At the PBEsol level, Ba₂TaSnO₆ in P4/mmm, no. 123 ((001) plane strained biaxially by +3%) shows a lattice constant a of 4.227 Å, a lattice constant c of 16.32 Å, a density of 7.636 g/cm³, a mean distance to the nearest neighbour of 2.228 Å, a shortest distance from O to its first shell of neighbours of 1.959 Å and a longest distance from O to its first shell of neighbours of 2.130 Å. According to PBE, Ni2Ge in Pnma (+0.5% biaxial strain in the (100) plane) has a lattice constant a of 5.114 Å, a lattice constant b of 3.856 Å, a lattice constant c of 7.323 Å, a density of 8.740 g/cm³, a mean distance to the nearest neighbour of 2.399 Å and a shortest distance from Ni to its first shell of neighbours of 2.384 Å. According to PBE, Co₁₀NiCu in P3m1, no. 156 has a lattice constant a of 2.495 Å, a lattice constant c of 24.37 Å, a density of 8.994 g/cm³ and a mean distance to the nearest neighbour of 2.458 Å. According to PBEsol, TlInNP in R3m, no. 160 (pressure: 1.5 GPa) has a lattice constant a of 3.817 Å, a lattice constant c of 19.49 Å, a density of 7.376 g/cm³, a mean distance to the nearest neighbour of 2.312 Å, a shortest distance from P to its first shell of neighbours of 2.497 Å and a longest distance from P to its first shell of neighbours of 2.544 Å.